Within HSE06, Ca2NI (space group P6_3/mmc) (+3% biaxial strain in (10-10), no Poisson relaxation) is found to have a computed band gap of 3.17 eV.
Mn2CoAl (space group F-43m) (+1% strain along the [001] axis, no transverse cell relaxation) was studied in PBEsol (remark: doubtful), where its net moment equals 0.50 μB/atom. Experimentally, unstrained Mn2CoAl (inverse Heusler, F-43m) has a saturation moment per atom of 0.487 μB (arc-melted).